{"formula": "ZnO", "case": "Au substitutional on Zn, charge +2, spin 1/2, about Cs symmetry, nucleus: O with 3 Zn at 2.01 to 2.03 Å and 1 Au at 2.31 Å, with the most spin", "xc": "DD-PBE0 on HSE06 geometries", "isotropic ¹⁷O hyperfine coupling a [MHz]": -59.6, "axial ¹⁷O hyperfine coupling b (A∥ = a + 2b) [MHz]": -88.4, "quadrupole coupling eQVzz/h of ¹⁷O [MHz]": -10.1, "net spin on the atom (in its Voronoi cell) [electrons]": 0.554}
{"formula": "Li-doped, O-deficient tetragonal ZrO2 (P42/nmc) with Li on 6.25% of cation sites and compensating vacancies on 4.69% of O sites", "case": "stress-free, one quasi-random Zr30Li2O61 cell", "xc": "HSE06 on r²SCAN+rVV10 geometries", "remark": "the same calculation in r2SCAN+rVV10 missed its lab check", "energy relative to the monoclinic phase [meV per formula unit]": 23.7}
{"formula": "non-crystalline In–Ga–Zn oxide with [In]:[Ga]:[Zn] = 4:2:3", "case": "Zn atom (bonded to 5 O; 3.13 Å from the defect) at interstitial H (charge +1; as a hydroxyl; nearest metals Ga at 2.5 Å, In at 2.5 Å, In at 2.6 Å, Ga at 2.7 Å and In at 2.8 Å)", "xc": "DFT-r2SCAN", "remark": "not checked against measurements; a learned potential made the glass; without the cell's charged background, about 0.2 eV higher per unit of positive charge; with the core hole its sign may differ", "initial-state Zn 1s binding-energy shift (relative to its element's mean in the defect-free film) [eV]": -0.08, "initial-state Zn 1s binding-energy shift (relative to the same atom without the defect) [eV]": 0.00}
{"formula": "polar orthorhombic (Pca21) ZrO2 with Si on 6.25% of the cation sites", "case": "(111) film at -1% biaxial strain, one quasi-random Zr30Si2O64 cell, uniform polarization reversal with the polar and spacer layers swapping roles", "xc": "HSE06 on r²SCAN+rVV10 geometries", "computed band gap (at the transition state) [eV]": 5.75}